Q: What does LDA give for TaZr3C4 [Pm-3m] (remark: doubtful: it includes the strain energy of another functional's geometry)?
A: The enthalpy of formation is -0.9 eV per atom.